We ran PBE0 on HfZr3O8 [Pmmm] (at 9 GPa) and found that its calculated Eg^dir is 5.884 eV.